Simulation summary

crystal, symmetry, system, method, remark, result
Co7Ni, Fm-3m, "Ir_Co defect (next to 12 Co), 14.3% Ir-doped", LDA, -, density of states within about 0.4 eV of the Fermi energy 1.529 states/eV per atom; spin polarisation of the electronic states near the Fermi level -12.94 %; net spin magnetization integrated over the cell 8.051 μB; highest spin magnetic moment among all atomic sites 1.189 μB
SnGeSe2S2, P1, -, SevenNet-l3i5+D3(BJ) (machine-learned potential), -, Hill-averaged shear modulus GH 8.30 GPa; modulus of elasticity (Hill average) 20.63 GPa; largest normal-mode wavenumber at the simulation cell's Brillouin-zone center 381.1 cm^-1; mixing energy relative to GeSeS and SnSeS in the Pc structure 0.170 meV per atom; Poisson's ratio (Hill) 0.242
Na2MgSnSe4, I-4, "(100) surface, 10.3 Å film", HISS, -, CBM depth below vacuum 3.8 eV
Ti5C3P2, R-3m, "Si_C defect (site 1 of 2), site fraction 1/12", HSE06, -, substitution energy E_sub 2.9 eV
MnSbS2Cl (010) surface, Pnma, film thickness 5.7 Å, sX-LDA, not the ground state, magnetic moment per atom 1.0 μB per atom
W2SeTe3, Pmc21, "2D slab, layer number N = 1", r2SCAN+rVV10, doubtful, ionization energy 4.8 eV
MgHfPtZn, F-43m, "Hf_Pt^{0} defect, 32-atom supercell, referenced to the pure elements", r2SCAN+SOC, doubtful: it includes the strain energy of another functional's geometry, defect formation enthalpy ΔHf 4.6 eV
BaV3O8, P21/m, "Mn substituting for V (site 1 of 3), 1 in 12", HSE06, -, net spin magnetization integrated over the cell 6 μB; highest spin magnetic moment among all atomic sites 2.671 μB